DFT results

Mg+Ta co-substituted GaN in the zinc blende structure (cation site fractions: Mg 25%, Ta 12.5%), fully relaxed, single Ga30Mg12Ta6N48 SQS; HSE06 on r2SCAN+rVV10 geometries (remark: not checked against measurements); energy referenced to the wurtzite polymorph 68.1 meV per formula unit
gas-phase dissociation Y(tBu)Cl2⁻ → Y(tBu)Cl + Cl⁻; ωB97M-V//ωB97X-D3(BJ) (remark: not checked against measurements); ΔE_diss(0 K) 2.87 eV
otherwise clean Si(001)-2×1 with one Ge atom at the nearest like top-layer site not bonded to the site, reaction SiH2* → SiH* + H* (decomposition of an adsorbed fragment; the group's H moves to a surface Si atom that is bonded to its site) bridging neighbouring atoms of two dimers in one row (Si and Si), slab model with a 2.36 nm² lateral cell; RPBE//r2SCAN+rVV10 (remark: not checked against measurements; the reference surface relaxed to a lower form); ΔrE 0.00 eV; reaction energy to the product, at the best site found -0.43 eV
NiSi (nickel silicide) (space group #62), unsupported nanowire of diameter 1.65 nm with its axis along [010], made, periodic Ni30Si30 cell of 60 atoms, current parallel to the wire, at 300 K; RPBE on rescaled r2SCAN geometries (remark: not checked against measurements; partly reconstructed from the ideal cut); ballistic conductance Gb 15.6 G₀; ballistic electrical conductance divided by cross-section area 0.548 ×10¹⁵ S/m²; bulk-normalized ballistic conductance per area 0.972; CRTA conductivity divided by the bulk value at identical τ 0.641
gas-phase silylation Ir(acac)(cod) + Si2H6 → Ir(SiH3)(cod) + SiH3OC(CH3)(CHC(CH3)(O)), acac: acetylacetonate, cod: 1,5-cyclooctadiene; r2SCAN-D4//ωB97X-D3(BJ) (remark: not checked against measurements; a far lower saddle may exist); enthalpy of the singlet transition state for step 2 of 2 relative to the separated reactants at 298 K 35.9 kJ mol⁻¹
homogeneous gas-phase silylation step RhCl(CO)2 + Si2Cl6 → Rh(SiCl3)(CO)2 + SiCl4; transition-state theory with Eckart tunneling on ωB97M-V//ωB97X-D3(BJ) (remark: not checked against measurements; overstated, as the saddle lies below the reactants); log₁₀ reaction probability per collision (100 °C, high-pressure limit) -5.0; log₁₀ reaction probability per collision (200 °C, high-pressure limit) -5.3; log₁₀ reaction probability per collision (300 °C, high-pressure limit) -5.5; log₁₀ reaction probability per collision (400 °C, high-pressure limit) -5.6
reaction Ni(CH3C(O)CHC(CH2)O)(acac)* → Ni(acac)* + CH3C(O)CHC(CH2)O* on Si-terminated NiSi2(111), acac: acetylacetonate; rev-vdW-DF2 (remark: this method missed its lab check; the barrier may be too low, as DFT didn't follow the whole path; the barrier may be far too high, as the path may not begin at the reactant's lowest pose); activation energy from the adsorbed reactant 0.74 eV
F-terminated bixbyite In2O3(111) (3.4 F nm⁻²), ligand transfer F* + SiHCl(CH3)2 → Cl* + SiHF(CH3)2, which hands Cl to a top In atom (originally bonded to 3 O and 3 F), periodic surface cell, 1.78 nm² in area; transition-state theory on r2SCAN+rVV10 (remark: this method missed its lab check on barriers); log10(rate/s⁻¹) per free site, from the gas at 1 Torr and 150 °C -3.9; log10(rate/s⁻¹) per free site, from the gas at 1 Torr and 250 °C -3.0; log10(rate/s⁻¹) per free site, from the gas at 1 Torr and 350 °C -2.4; log10 of the kinetic constant in s⁻¹ for the adsorbed molecule passing over the barrier at 150 °C 2.4; log10 of the kinetic constant in s⁻¹ for the adsorbed molecule passing over the barrier at 250 °C 4.3; log10 of the kinetic constant in s⁻¹ for the adsorbed molecule passing over the barrier at 350 °C 5.5
second TS in the Si-N bond-breaking reaction of the SiCN model cluster Si(NH2)3-NHSi(CH3)3 with HF2⁻(aq), 3 further explicit waters, etchant at 1 mol/L, associative path; at this point: H transfer; B3LYP-D4/C-PCM; Si–N(leaving group) distance 1.818 angstrom; imag. freq. (abs. value) 899 cm^-1
gas-phase ion-pair formation e⁻ + GeMe3(vinyl) → GeMe2(vinyl)⁺ + CH3⁻ + e⁻; PBE0-D3(BJ)//ωB97X-D3(BJ) (remark: not checked against measurements); reaction threshold energy from thermochemistry at 0 K 9.55 eV
dissociative attachment process e + CFClBr → F + CClBr⁻ in the gas phase; CCSD(T)//ωB97X-D3(BJ) (remark: not checked against measurements); reaction threshold energy from thermochemistry at 0 K 2.35 eV
a-In–Ga–Zn–O with cation ratio In:Ga:Zn = 1:4:1, Ga atom (bonded to 5 O; 2.39 Å from the defect) at an O vacancy holding one H (charge -1; as H on metal; the missing O was bonded to 3 Ga; nearest metals Ga at 1.8 Å, Ga at 2.2 Å, Ga at 2.4 Å, Ga at 2.8 Å and Zn at 3.2 Å); DFT (r2SCAN) (remark: such values missed their lab check; a learned potential made the glass; it may ionize in a larger cell; metals trap two of the electrons, and in HSE06 such forms are almost never as stable as charge +1); nuclear quadrupole coupling constant C_Q of ⁷¹Ga 19.6 MHz; quadrupole asymmetry parameter η 0.86